Q: What does r2SCAN+rVV10 give for a single Ta adatom at an A step (with a square microfacet) of Os(0001)?
A: The first-neighbour Os distance at the step foot is 2.52 Å, the Bader net atomic charge at the bottom of the step is 1.15 e and the magnitude of the Hirshfeld spin moment at the step's foot is 0.00 μ_B.